At the binary-encounter-Bethe (BEB) theory on G0W0 levels//ωB97X-D3(BJ) level, gaseous MgH(NMe2) (name: (dimethylamido)hydridomagnesium) (remark: not checked against measurements) shows a total electron-impact ionization cross section at 50 eV of 12.1 Å², a total electron-impact ionization cross section at 70 eV of 12.4 Å², a total electron-impact ionization cross section at 100 eV of 11.8 Å², a total electron-impact ionization cross section at 200 eV of 9.04 Å², a total electron-impact ionization cross section at 500 eV of 5.17 Å² and a total electron-impact ionization cross section at 1000 eV of 3.10 Å².
According to binary-encounter-Bethe (BEB) theory on G0W0 levels//ωB97X-D3(BJ), gaseous AlMe(OSiH3) (name: methyl(siloxo)aluminium) (remark: not checked against measurements) has a total electron-impact ionization cross section at 50 eV of 12.0 Å², a total electron-impact ionization cross section at 70 eV of 12.3 Å², a total electron-impact ionization cross section at 100 eV of 11.8 Å², a total electron-impact ionization cross section at 200 eV of 9.05 Å², a total electron-impact ionization cross section at 500 eV of 5.18 Å² and a total electron-impact ionization cross section at 1000 eV of 3.11 Å².
According to binary-encounter-Bethe (BEB) theory on G0W0 levels//ωB97X-D3(BJ), gaseous Ni(OAc) (name: (acetato)nickel) (remark: not checked against measurements) has a total electron-impact ionization cross section at 50 eV of 11.3 Å², a total electron-impact ionization cross section at 70 eV of 12.5 Å², a total electron-impact ionization cross section at 100 eV of 12.8 Å², a total electron-impact ionization cross section at 200 eV of 11.2 Å², a total electron-impact ionization cross section at 500 eV of 7.38 Å² and a total electron-impact ionization cross section at 1000 eV of 4.72 Å².
According to binary-encounter-Bethe (BEB) theory on G0W0 levels//ωB97X-D3(BJ), gaseous LaF (name: lanthanum monofluoride) (remark: not checked against measurements; spin-contaminated) has a total electron-impact ionization cross section at 50 eV of 8.76 Å², a total electron-impact ionization cross section at 70 eV of 8.55 Å², a total electron-impact ionization cross section at 100 eV of 7.90 Å², a total electron-impact ionization cross section at 200 eV of 6.00 Å², a total electron-impact ionization cross section at 500 eV of 3.47 Å² and a total electron-impact ionization cross section at 1000 eV of 2.10 Å².
At the binary-encounter-Bethe (BEB) theory on G0W0 levels//ωB97X-D3(BJ) level, gaseous Ti(OEt) (name: ethoxotitanium) (remark: not checked against measurements; a ground state's spin is unsure) shows a total electron-impact ionization cross section at 50 eV of 12.7 Å², a total electron-impact ionization cross section at 70 eV of 13.3 Å², a total electron-impact ionization cross section at 100 eV of 12.9 Å², a total electron-impact ionization cross section at 200 eV of 10.3 Å², a total electron-impact ionization cross section at 500 eV of 6.12 Å² and a total electron-impact ionization cross section at 1000 eV of 3.74 Å².
According to binary-encounter-Bethe (BEB) theory on G0W0 levels//ωB97X-D3(BJ), gaseous Sn(allyl)2 (name: bis(allyl)tin) (remark: not checked against measurements) has a total electron-impact ionization cross section at 50 eV of 20.9 Å², a total electron-impact ionization cross section at 70 eV of 21.4 Å², a total electron-impact ionization cross section at 100 eV of 20.2 Å², a total electron-impact ionization cross section at 200 eV of 15.4 Å², a total electron-impact ionization cross section at 500 eV of 8.78 Å² and a total electron-impact ionization cross section at 1000 eV of 5.26 Å².
According to binary-encounter-Bethe (BEB) theory on G0W0 levels//ωB97X-D3(BJ), gaseous InMe2(NEt2) (name: (diethylamido)dimethylindium) (remark: not checked against measurements) has a total electron-impact ionization cross section at 50 eV of 24.8 Å², a total electron-impact ionization cross section at 70 eV of 26.1 Å², a total electron-impact ionization cross section at 100 eV of 25.3 Å², a total electron-impact ionization cross section at 200 eV of 20.1 Å², a total electron-impact ionization cross section at 500 eV of 11.9 Å² and a total electron-impact ionization cross section at 1000 eV of 7.24 Å².
At the binary-encounter-Bethe (BEB) theory on G0W0 levels//ωB97X-D3(BJ) level, gaseous Sn(NEtMe)2 (name: bis(ethylmethylamido)tin) (remark: not checked against measurements) shows a total electron-impact ionization cross section at 50 eV of 27.0 Å², a total electron-impact ionization cross section at 70 eV of 28.0 Å², a total electron-impact ionization cross section at 100 eV of 26.9 Å², a total electron-impact ionization cross section at 200 eV of 20.9 Å², a total electron-impact ionization cross section at 500 eV of 12.0 Å² and a total electron-impact ionization cross section at 1000 eV of 7.24 Å².
At the binary-encounter-Bethe (BEB) theory on G0W0 levels//ωB97X-D3(BJ) level, gaseous Ti(C5Me5)(OMe)3 (name: trimethoxo(pentamethylcyclopentadienyl)titanium) (remark: not checked against measurements) shows a total electron-impact ionization cross section at 50 eV of 43.4 Å², a total electron-impact ionization cross section at 70 eV of 46.1 Å², a total electron-impact ionization cross section at 100 eV of 45.1 Å², a total electron-impact ionization cross section at 200 eV of 36.1 Å², a total electron-impact ionization cross section at 500 eV of 21.3 Å² and a total electron-impact ionization cross section at 1000 eV of 12.9 Å².
According to binary-encounter-Bethe (BEB) theory on G0W0 levels//ωB97X-D3(BJ), gaseous Hf(OEt)2 (name: diethoxohafnium) (remark: not checked against measurements) has a total electron-impact ionization cross section at 50 eV of 20.2 Å², a total electron-impact ionization cross section at 70 eV of 21.1 Å², a total electron-impact ionization cross section at 100 eV of 20.4 Å², a total electron-impact ionization cross section at 200 eV of 16.2 Å², a total electron-impact ionization cross section at 500 eV of 9.53 Å² and a total electron-impact ionization cross section at 1000 eV of 5.79 Å².
At the binary-encounter-Bethe (BEB) theory on G0W0 levels//ωB97X-D3(BJ) level, gaseous AsH(NMe2) (name: (dimethylamido)hydridoarsenic) (remark: not checked against measurements) shows a total electron-impact ionization cross section at 50 eV of 12.8 Å², a total electron-impact ionization cross section at 70 eV of 13.2 Å², a total electron-impact ionization cross section at 100 eV of 12.6 Å², a total electron-impact ionization cross section at 200 eV of 9.68 Å², a total electron-impact ionization cross section at 500 eV of 5.54 Å² and a total electron-impact ionization cross section at 1000 eV of 3.32 Å².
At the binary-encounter-Bethe (BEB) theory on G0W0 levels//ωB97X-D3(BJ) level, gaseous Al(NEt2)2 (name: bis(diethylamido)aluminium) (remark: not checked against measurements) shows a total electron-impact ionization cross section at 50 eV of 31.3 Å², a total electron-impact ionization cross section at 70 eV of 32.7 Å², a total electron-impact ionization cross section at 100 eV of 31.4 Å², a total electron-impact ionization cross section at 200 eV of 24.5 Å², a total electron-impact ionization cross section at 500 eV of 14.2 Å² and a total electron-impact ionization cross section at 1000 eV of 8.54 Å².
According to binary-encounter-Bethe (BEB) theory on G0W0 levels//ωB97X-D3(BJ), gaseous Mo(NCMe) (name: (acetonitrile)molybdenum) (remark: not checked against measurements) has a total electron-impact ionization cross section at 50 eV of 14.3 Å², a total electron-impact ionization cross section at 70 eV of 14.7 Å², a total electron-impact ionization cross section at 100 eV of 14.1 Å², a total electron-impact ionization cross section at 200 eV of 11.0 Å², a total electron-impact ionization cross section at 500 eV of 6.41 Å² and a total electron-impact ionization cross section at 1000 eV of 3.87 Å².
According to binary-encounter-Bethe (BEB) theory on G0W0 levels//ωB97X-D3(BJ), gaseous TeMe(NEt2) (name: (diethylamido)(methyl)tellurium) (remark: not checked against measurements) has a total electron-impact ionization cross section at 50 eV of 22.9 Å², a total electron-impact ionization cross section at 70 eV of 23.6 Å², a total electron-impact ionization cross section at 100 eV of 22.4 Å², a total electron-impact ionization cross section at 200 eV of 17.2 Å², a total electron-impact ionization cross section at 500 eV of 9.86 Å² and a total electron-impact ionization cross section at 1000 eV of 5.92 Å².
At the binary-encounter-Bethe (BEB) theory on G0W0 levels//ωB97X-D3(BJ) level, gaseous SiH2(py) (name: dihydrido(pyridine)silicon) (remark: not checked against measurements) shows a total electron-impact ionization cross section at 50 eV of 17.8 Å², a total electron-impact ionization cross section at 70 eV of 18.3 Å², a total electron-impact ionization cross section at 100 eV of 17.3 Å², a total electron-impact ionization cross section at 200 eV of 13.3 Å², a total electron-impact ionization cross section at 500 eV of 7.66 Å² and a total electron-impact ionization cross section at 1000 eV of 4.60 Å².
At the binary-encounter-Bethe (BEB) theory on G0W0 levels//ωB97X-D3(BJ) level, gaseous GeH(NH2)2 (name: diamidohydridogermanium) (remark: not checked against measurements) shows a total electron-impact ionization cross section at 50 eV of 9.60 Å², a total electron-impact ionization cross section at 70 eV of 9.94 Å², a total electron-impact ionization cross section at 100 eV of 9.51 Å², a total electron-impact ionization cross section at 200 eV of 7.37 Å², a total electron-impact ionization cross section at 500 eV of 4.25 Å² and a total electron-impact ionization cross section at 1000 eV of 2.56 Å².